Simulation summary

CaZn2GaSi in I4mm
functional: PET-OMat-S (machine-learned potential)
lowest optical-branch frequency at the BZ center (negative for an imaginary mode): 78.45 1/cm

Sr₂PdPt intermetallic in R3m, No. 160
functional: r²SCAN+D3(BJ)
volume: 32.8 Å³/atom

ordered Sc₀.₅Ga₀.₅N in Cm, No. 8, [010] axis strained uniaxially by +2%
functional: HSE
calculated direct gap Eg,dir: 2.864 eV
E(ε) − E(0): 3.000 meV atom⁻¹
uniaxial stress σ (positive in tension): 3.808 GPa

Cs2KAt3 in P-3m1, on the lattice of Rb2KAt3
functional: DD-r²SCANH
calculated direct gap Eg,dir: 5.444 eV

Li₂Al intermetallic in Cmmm, No. 65
functional: SG4
N(E) within ~0.2 eV of EF: 0.279 states/eV per atom

ZrGa₂ intermetallic in P6/mmm, No. 191
functional: r²SCAN+SOC
N(E) within ~0.2 eV of EF: 0.166 states/eV per atom

In₃NSb₂ in I4̄m2, No. 119
functional: r²SCAN
remark: without LO-TO splitting
top zone-centre optical mode: 329 1/cm

lutetium yttrium gallium nitride Lu₃Y₂GaN₆ in P6̄m2, No. 187
functional: HSE
remark: doubtful
electron band mass: 0.35 m_e

TaNb2AlB8 in P6/mmm
functional: PET-OMAD-S (machine-learned potential)
C44: 77.21 GPa
Poisson's ratio (Voigt–Reuss–Hill average): 0.260
aggregate compressional wave velocity VP: 7.427 km/s
vt (polycrystal): 4.231 km/s
Debye temperature ΘD from the average sound velocity: 674.0 K

SnSi2Ge3 in Imm2
functional: PET-OMAD-S (machine-learned potential)
compression modulus: 66 GPa

TiMnSb in P4/nmm
functional: LAK
N(E) within ~0.2 eV of EF: 0.402 states/eV per atom

MoCo2 in Cmcm, at 10 GPa
functional: r²SCAN
maximum distance from Mo to its first-shell neighbors: 2.567 Å
volumetric strain: -3.260 %

Cu₂Au₂Ag intermetallic in C2/c, No. 15
functional: EAM (force field)
GH: 33.97 GPa
E_Hill: 94.22 GPa
frequency of the highest optical mode at Γ in the computed cell: 198.2 1/cm
Au₄Ag–Cu₄Ag mixing energy (Immm endmembers as reference): -86.55 meV atom⁻¹
Poisson's ratio (Voigt–Reuss–Hill average): 0.387
aggregate compressional wave velocity VP: 3.643 km/s

FeCo₂Al₄ intermetallic in I4/mmm, No. 139
functional: GGA-PBEsol
lowest optical-branch frequency at the BZ center (negative for an imaginary mode): 104.7 1/cm

rubidium beryllium antimonide RbBeSb in P6̄m2, No. 187
functional: r²SCAN
volume: 29.9 Å³/atom

Mg₂Se₂Te₃Zn₃ in R3m, No. 160
functional: r²SCAN+D4
volume: 27.6 Å³/atom

Al₃CuP₂Se₂ in P4̄m2, No. 115
functional: r²SCAN
remark: without LO-TO splitting
top zone-centre optical mode: 455 1/cm

AsGeNa in P6₃mc, No. 186
functional: GGA-PBEsol
volume: 23.3 Å³/atom

monoclinic AlNbO₄
functional: GGA-PBEsol
volume: 11.8 Å³/atom

AlGa₂O₇P in Cm, No. 8
functional: r²SCAN
remark: without LO-TO splitting
top zone-centre optical mode: 1164 1/cm

MoCu₆Al intermetallic in P4/mmm, No. 123, same cell size and shape as MoNi₆Al
functional: rev-vdW-DF2
N(E) within ~0.2 eV of EF: 0.669 states/eV per atom

indium aluminum tungsten oxide InAlWO₆ in P3̄1c, No. 163
functional: SCAN+rVV10
harmonic average of the effective mass of holes over crystal directions: 1.717 m_e

CaGePRu₂ in I4mm, No. 107
functional: DFT-LDA
calculated energy gap: 0.00 eV

WGa₂ intermetallic in Cmcm, No. 63
functional: HSE
compression modulus: 180 GPa